Compound	System	Method	Remark	Result
bismuth at the coincidence-lattice interface between Cu(111) and the Al-terminated (0001) face of wurtzite-structure AlN	solute coverage 1 atom per 0.72 nm², 13:9 coincidence cell, 13.9° rotation, AlN strained -2.2% and -2.2%	DFT (r2SCAN)	not checked against measurements; an idealized interface, with no sites tried inside the AlN; the conductor would break within itself first; includes a transfer of charge that parted faces wouldn't have	ΔE<sub>seg</sub> (free surface) for a solute moving from a bulk Cu substitutional site onto the AlN fracture surface, negative if bound -4.09 eV
Si solute at the Σ9(114)[1-10] STGB in fcc Cu	A = 1.08 nm² per solute	DFT (r2SCAN)	not checked against measurements	E<sub>seg</sub>^FS (substitutional site in bulk Cu → as-cleaved surface site, negative = bound) -0.35 eV